Calculated properties

We ran r2SCAN+rVV10 on Ag<sub>2</sub>SbTe [P-6m2] and found that its average volume per atom is 24 Å^3/atom.